{"formula": "HfSnSe4", "sg": "C2/m", "xc": "r2SCAN+rVV10", "remark": "without LO-TO splitting", "highest zone-center phonon [cm⁻¹]": 236}
{"formula": "Ba3In2P4", "sg": "C2/c", "xc": "r2SCAN+rVV10", "remark": "without LO-TO splitting", "highest zone-center phonon [cm⁻¹]": 322}